1. orthorhombic MoHf2N in Immm, No. 71: hybrid DFT (HSE06) minimum optical phonon frequency ω_min at the Γ point (imaginary modes negative) 98.85 cm^-1
2. orthorhombic GaTi3C in Cmcm, No. 63: r2SCAN-L mean density of states in a window of roughly ±0.2 eV centred on EF 0.663 states/eV per atom
3. LaIr2Zn2 in I4/mmm: MACE-MPA-0 (machine-learned potential) V/N 19.0 Å3/atom
4. rhombohedral Cu2YLaO6 in R32, No. 155: MACE-MPA-0 (machine-learned potential) formation enthalpy -2.13 eV/atom
5. hexagonal Al3CuSc3Si2 in P-62m, No. 189: hybrid DFT (HSE06) mean density of states in a window of roughly ±0.2 eV centred on EF 0.381 states/eV per atom
6. hexagonal Na2K4AsP in P-6m2, No. 187: hybrid DFT (HSE06) (remark: without LO-TO splitting) highest-frequency Γ mode without LO–TO splitting 170 cm^-1
7. tetragonal MgAs2 in I4_122, No. 98, under +3.6% shear between [110] and [001]: DFT (r2SCAN) ΔE vs. the undeformed cell 2.646 meV atom⁻¹, shear stress τ 0.972 GPa
8. CsCl-type InPd, under biaxial strain of -2% in the (111) plane: DFT (r2SCAN) (remark: without LO-TO splitting) highest-frequency Γ mode without LO–TO splitting 160 cm^-1
9. 1T-HfSe2 in P-3m1, +1.6% uniaxial strain along [1-100], other dimensions held: r2SCAN+D3(BJ) (remark: without LO-TO splitting) highest-frequency Γ mode without LO–TO splitting 218 cm^-1
10. trigonal VTi5C6 in P-3m1, No. 164: DFT (PBEsol) c33 521.8 GPa, c44 209.9 GPa, Poisson's ratio (Hill) 0.210, longitudinal sound velocity vl (polycrystalline) 10.24 km/s, transverse sound velocity vt of the polycrystalline aggregate 6.209 km/s, elastic Debye temperature θD 958.6 K
11. orthorhombic Sn2Rh2CaSr in Imma, No. 74: r2SCAN+D3(BJ)-ATM formation enthalpy -0.71 eV/atom
12. monoclinic YLaKRbO4 in P2/m, No. 10: DFT (PBEsol) average high-frequency dielectric constant 3.764, long-wavelength index of refraction (isotropic average) 1.940